With r²SCAN, we obtain for a (10$\bar{1}$2)-oriented surface of Ru$_{2}$Ir$_{3}$B$_{3}$ (P6$_{3}$/mmc, #194) a surface energy of 2.5 J/m2.